Calculated properties

methyl-terminated OSG (SiCOH) with Me/Si = 1.0 (Si22C22O33H66 cell), one NO molecule, guest in the most stable position of one cell, its centre 2.36 Å from the nearest atom of the empty glass, nearest guest–host pair O–H at 2.67 Å
functional: r²SCAN on r²SCAN+rVV10 geometries
remark: not checked against measurements; the glass is a bond-switching model; the search can miss sites where the gas takes an electron or reacts
gas insertion energy E_ins (w.r.t. the free gas, negative for binding): -0.10 eV

(10-10) surface of AlN with one NH2 group bonded to each outermost aluminum and one hydrogen atom to each outermost nitrogen, band of the antisymmetric Hf-N stretch of NH2 bonded to Hf (mixed with the torsion of NH2 bonded to Al; wag of NH2 bonded to Al; one mode per cell) at the reacting site after the step N-H* + N-Hf(NH2)3* → (N)2Hf(NH2)2* + NH3 (earlier: HfCl4 binds at N-H and loses Cl as HCl, then NH3 replaces the grafted group's Cl with NH2, releasing HCl (three times)), 0.9 nm² supercell
functional: rev-vdW-DF2
remark: not checked against measurements; the product may have lower forms
IR intensity per cell with the field normal to the surface: 0.4 km/mol

the second intermediate in the aqueous cleavage of the Ge-O bond of Ge(OGeH3)2(OH)-OGeH3 (a cluster model of GeO2) by water, 3 further explicit waters, in pure water, associative path; at this point: adduct
functional: B3LYP-D4/C-PCM
length of the Ge–O bond to the leaving group: 2.107 Å

splitting of chemisorbed CH3CH2C into adsorbed CH3CHC and a hydrogen adatom on Al-terminated Ni2Al3(10-11)
functional: r²SCAN+rVV10//rev-vdW-DF2
remark: the same calculation in rev-vdW-DF2 missed its lab check
transition-state energy relative to the adsorbed reactant: 1.19 eV

gaseous PH2(NiPr2), name: (diisopropylamino)phosphine
functional: r²SCAN-D4//ωB97X-D3(BJ)
remark: not checked against measurements; the ion is at best metastable
IP_ad: 7.15 eV

the reaction H2O* → OH* + H* on Ru(0001) precovered with 9.8 CO per nm², 1.02 nm² cell
functional: harmonic transition-state theory on rev-vdW-DF2
remark: this method missed its lab check on clean surfaces' barriers
log₁₀ of the forward rate constant k_f (s⁻¹) at 200 °C: 0.8
log₁₀ of the forward rate constant k_f (s⁻¹) at 300 °C: 3.0
log₁₀ of the forward rate constant k_f (s⁻¹) at 400 °C: 4.6
log10 of the reverse reaction rate per site in s⁻¹ at unit coverages and 300 °C: 2.1

the gas-phase ligand exchange MoO2F2 + SiH2I2 → MoO2FI + SiH2FI
functional: transition-state theory with Eckart tunneling on PW6B95-D3(BJ)//ωB97X-D3(BJ)
remark: not checked against measurements
log10 k at 100 °C (high-pressure limit, k in cm³ molecule⁻¹ s⁻¹): -19.8
log10 k at 200 °C (high-pressure limit, k in cm³ molecule⁻¹ s⁻¹): -18.8
log10 k at 300 °C (high-pressure limit, k in cm³ molecule⁻¹ s⁻¹): -18.1
log10 k at 400 °C (high-pressure limit, k in cm³ molecule⁻¹ s⁻¹): -17.7

adsorbate-free cubic-phase TaN(100) with structural distortion, surface Ta atom (bonded to 5 N, and to N of the adsorbate; 0.5 Å below the adsorbate-free surface's top heavy atom; one of 3 alike) beside intact adsorbed Hf(NMe2)4, 0.65 nm⁻² coverage
functional: r²SCAN+rVV10
remark: the thin slab distorts; the surface is metastable, as it has a lower form
Ta-N bond length (min): 2.21 Å
maximum Ta–N bond length: 2.29 Å
substrate–adsorbate bond distance d(Ta–N): 2.30 Å

intermediate of the gas-phase ligand exchange Cu(hfac)(cod) + AlH3 → CuH(cod) + AlH2(hfac), singlet, with both the old and the new bonds; cod: 1,5-cyclooctadiene, hfac: hexafluoroacetylacetonate
functional: PBE0-D3(BJ)//ωB97X-D3(BJ)
remark: not checked against measurements
enthalpy at 298 K with respect to the infinitely separated reactants: -140.5 kJ/mol

Ni(PF3)4 adsorption on Ni-terminated δ-Ni2Si(100), axes ordered b < a < c
functional: r²SCAN+rVV10//rev-vdW-DF2
remark: the same calculation in rev-vdW-DF2 missed its lab check on binding energies; some starts fell apart, so it may be short-lived
harmonic ΔG_ads at 200 °C, 10 Pa: 0.51 eV

beta-Ga2O3, N_O–Ge_Ga center, charge +1, spin 1/2, on the Ga site with 4 O at a mean 1.84 Å and the O site with 3 Ga at a mean 1.87 Å, about C1 symmetry, nucleus: Ga with 4 O at 1.82 to 1.87 Å, 3.39 Å from the atom with the most spin
functional: HSE06
remark: the isotropic part lacks core polarization
A_iso(⁶⁹Ga): -7.79 MHz
Ga-69 dipolar hyperfine constant A_dip (A∥ = A_iso + 2A_dip): 0.40 MHz

free-standing (110)-cut membrane of rutile-structured GeO2 (P42/mnm) comprising 6 cationic layers, 2×1 in-plane supercell, bare slab, 2 Sc replacing Ge plus 1 O vacancy in a 36 Å² cell, dopants in the topmost cation layer
functional: r²SCAN+rVV10
remark: this method missed its lab check
scandium segregation energy relative to the mid-slab position, negative values favorable: -1.435 eV per Sc